When Mn2CoNiP2 (Pmn21, no. 31) ((001) in-plane biaxial strain of +3%) is calculated with MACE-MPA-0 (machine-learned potential), the ΔE vs. the undeformed cell is 15.55 meV per atom and the avg. in-plane stress (+ = tension) is 6.800 GPa.